Calculations on cubic Mn2Pt2O7 [Fd-3m] (T = 300 K) with r2SCAN+U yield a cubic force at classical thermal amplitudes (% of harmonic) of 12, a percent of heat-carrying phonon scattering due to four-phonon processes of 6 and a Wigner coherence term as a percentage of total κ_L of 7.